{"compound": "Bi₆Zn₂Te₄Se₂S₅", "space_group": "No. 164", "system": "start: r²SCAN", "method": "GW (G₀W₀@r2SCAN)", "calculated energy band gap [eV]": 1.17}
{"compound": "ZnAl₂SiN₄", "space_group": "No. 26", "method": "r2SCAN", "calculated energy band gap [eV]": 4.19}
{"compound": "barium silver selenide (BaAg₂Se₂)", "space_group": "No. 139", "method": "HSE06", "calculated energy band gap [eV]": 1.65}
{"compound": "CuPS", "space_group": "No. 60", "method": "HSE06", "calculated energy band gap [eV]": 1.57}
{"compound": "gadolinium tantalum oxide (GdTaO₄)", "space_group": "No. 14", "method": "r2SCAN", "calculated energy band gap [eV]": 4.12}
{"compound": "rock-salt PmN", "system": "start: HSE06", "method": "GW (G₀W₀@HSE06)", "remark": "4f levels left out", "calculated energy band gap [eV]": 0.89}
{"compound": "CdGe₃O₇", "space_group": "No. 2", "method": "HSE06", "calculated energy band gap [eV]": 3.19}
{"compound": "La₂Lu₁₀Mg₉Ga₄Ge₅Ta₂O₄₈", "space_group": "No. 82", "method": "HSEsol", "calculated energy band gap [eV]": 5.19}